{"compound": "the reaction Zr(CH3O)(MeCp)2* → Zr(MeCp)2* + CH3O* on Si-terminated ZrSi2(021) (axes c < a < b)", "method": "optB88-vdW//rev-vdW-DF2", "remark": "the same calculation in rev-vdW-DF2 missed its lab check; the barrier may be far too high, as the top wasn't joined to the reactant; no saddle, as the path falls straight to the products", "energy of the proposed path's top above the adsorbed reactant [eV]": 0.90}
{"compound": "the reaction MoO2Br* → MoO2* + Br* on Si-terminated Mo5Si3(110)", "method": "optB88-vdW//rev-vdW-DF2", "remark": "the same calculation in rev-vdW-DF2 missed its lab check; no saddle, and the path may rise further", "energy of the proposed path's top above the adsorbed reactant [eV]": 0.35}
{"compound": "AlBr2(ads) → AlBr(ads) + Br(ads) on the Mo(110) surface", "method": "r2SCAN+rVV10//rev-vdW-DF2", "remark": "the same calculation in rev-vdW-DF2 missed its lab check; no saddle, as the path falls straight to the products; the top lies below the separated reactants or products", "energy of the proposed path's top above the adsorbed reactant [eV]": -0.06}
{"compound": "reaction AlH2(Cp)* → AlH(Cp)* + H* on Al/Cu-terminated η2-CuAl(001) (axes b < c < a)", "method": "optB88-vdW//rev-vdW-DF2", "remark": "the same calculation in rev-vdW-DF2 missed its lab check; no saddle was found on the path", "energy of the proposed path's top above the adsorbed reactant [eV]": 0.37, "energy of the proposed path's top relative to the gas-phase reactant [eV]": -1.82}
{"compound": "loss of CH3 from adsorbed Al(CH3)2Cl, giving Al(CH3)Cl* and CH3*, on Al-terminated Al3Ti(110) already carrying 3.6 CH3CH(CH3)O per nm²", "system": "lateral cell area: 1.4 nm²", "method": "r2SCAN+rVV10//rev-vdW-DF2", "remark": "the same calculation in rev-vdW-DF2 missed its lab check on clean surfaces' barriers; the layer rearranges into a higher form than its reference, and a lower one may exist; an adsorbed state may be short-lived; no saddle, and the path may rise further", "energy of the proposed path's top above the adsorbed reactant [eV]": 0.33}
{"compound": "the reaction Al(C2H5)3* → Al(C2H5)2* + C2H5* on Al/Cu-terminated θ-CuAl2(101)", "method": "rev-vdW-DF2", "remark": "this method missed its lab check; it probably has a faster way to split; no saddle, as the path falls straight to the products", "energy of the proposed path's top above the adsorbed reactant [eV]": 0.06, "energy of the proposed path's top relative to the gas-phase reactant [eV]": -1.10}
{"compound": "cleavage of cyclo[C(CH3)(SiI)CHCHCHCH]* to cyclo[C(CH3)(Si)CHCHCHCH]* + I* on HfSi(210), Si termination, with axis lengths b < c < a", "method": "RPBE//rev-vdW-DF2", "remark": "no saddle, as the path falls straight to the products", "energy of the proposed path's top above the adsorbed reactant [eV]": 0.21}
{"compound": "dissociation of Ta(NH2)I5* into Ta(NH2)I4* and I* on N-terminated ε-TaN(10-11)", "method": "RPBE//rev-vdW-DF2", "remark": "no saddle, as the path falls straight to the products", "energy of the proposed path's top above the adsorbed reactant [eV]": 0.00}
{"compound": "the reaction BH2OC(CH3)(CHC(CH3)(O))* → BHOC(CH3)(CHC(CH3)(O))* + H* on Ir(211)", "method": "optB88-vdW//rev-vdW-DF2", "remark": "the same calculation in rev-vdW-DF2 missed its lab check; a bond is so stretched that an adsorbate may be little more than its pieces; a lower, chelated state may have been missed; the path may not begin at the reactant's pose; no saddle, as the path falls straight to the products", "energy of the proposed path's top above the adsorbed reactant [eV]": 0.11}
{"compound": "reaction Mo(N(CH3)2)4* → Mo(N(CH3)2)3* + N(CH3)2* on Si-terminated tetragonal MoSi2(112)", "method": "RPBE//rev-vdW-DF2", "remark": "the barrier may be far too high, as the path may not begin at the reactant's lowest pose; no saddle, as the path falls straight to the products; further bonds break past the saddle", "energy of the proposed path's top above the adsorbed reactant [eV]": 0.40, "energy of the proposed path's top relative to the gas-phase reactant [eV]": 0.11}
{"compound": "elementary step *Hf(NH)Br4 → *Hf(HBr)NBr3 on the Hf/N-terminated (100) surface of HfN", "method": "RPBE//rev-vdW-DF2", "remark": "no saddle was found on the path", "energy of the proposed path's top above the adsorbed reactant [eV]": 2.23}
{"compound": "the reaction cyclo[C(CH3)(NCH3)N(CH3)SiH]* → cyclo[C(CH3)(NCH3)N(CH3)Si]* + H* on Co(0001)", "method": "rev-vdW-DF2", "remark": "this method missed its lab check; no saddle was found on the path", "energy of the proposed path's top above the adsorbed reactant [eV]": 0.00}
{"compound": "the reaction SiH2I2* → SiHI2* + H* on Si-terminated TaSi2(10-12) precovered with 7.9 Br per nm²", "system": "1.53 nm² cell", "method": "rev-vdW-DF2", "remark": "this method missed its lab check on clean surfaces' barriers; the surface itself rearranges; an adsorbed state may be short-lived; it may split as it lands; the layer has a lower arrangement that the search missed; the layer rearranges into a higher form than its reference, and a lower one may exist; may include a further rebuilding of the surface; the barrier may be far too high, as the top wasn't joined to the reactant; no saddle, as the path falls straight to the products", "energy of the proposed path's top above the adsorbed reactant [eV]": 2.07}
{"compound": "Al(CH3)F(a) → AlF(a) + CH3(a) on the rhodium (100) surface", "method": "rev-vdW-DF2", "remark": "this method missed its lab check; no saddle was found on the path", "energy of the proposed path's top above the adsorbed reactant [eV]": 0.00}
{"compound": "reaction Ru(PhEt)(chd)* → Ru(PhEt)* + chd* on Ru(10-15) precovered with 5.9 CO per nm²", "system": "1.69 nm² cell, PhEt: ethylbenzene, chd: 1,3-cyclohexadiene", "method": "optB88-vdW//rev-vdW-DF2", "remark": "the same calculation in rev-vdW-DF2 missed its lab check on clean surfaces' barriers; a bond is so stretched that an adsorbate may be little more than its pieces; an adsorbate's ring lies on the surface, and has nearly left its metal; the barrier may be far too high, as the path may not begin at the reactant's lowest pose; the barrier may be far too high, as the top wasn't joined to the reactant; no saddle, as the path falls straight to the products", "energy of the proposed path's top above the adsorbed reactant [eV]": 0.57}